Simulation summary

DFT-PBEsol predicts that Pb₂HgS₂I₂(010) surface [C2/m, #12] (film 4.4 angstroms in thickness) has an E_vac − E_VBM of 5.83 eV. DFT-r2SCAN gives Zr₂PtPdCu₂In₂ [P4̄m2, #115] a lattice constant a of 4.587 Å and a c lattice constant of 6.533 Å. DFT-HSE06 gives a (0001)-cut slab of La₂Pt₆Zn (thickness ≈ 12 Å, indices referred to the ordered cell) a work function of 4.77 eV. SevenNet-l3i5 (machine-learned potential) gives LuCu₂Si₂(100) surface [I4/mmm, #139] (film 5.8 angstroms in thickness) a surface energy of 1.52 J m-2. GLLB-SC gives a 2D slab of Sn₃S₂Se₄ [C2/m, #12] (layer count 2) a calculated direct band gap of 1.649 eV. DFT-r2SCAN gives FeRh₂Co(100) surface [I4̄m2, #119] (film 5.5 angstroms in thickness) (remark: doubtful: it includes the strain energy of another functional's geometry) a surface energy of 2.27 J m-2. MEAM (force field) predicts that Co₃Ni [R3̄m, #166] has a Hill-averaged shear modulus GH of 88.64 GPa, an E_Hill of 232.3 GPa, an elastic stiffness constant C11 of 335.5 GPa, an elastic stiffness constant C12 of 145.1 GPa, an elastic stiffness constant C13 of 135.0 GPa and an elastic stiffness constant C33 of 338.0 GPa. DFT-HSE06 gives MgPt₂Al [P4/mmm, #123] a calculated E_gap of 0.00 eV.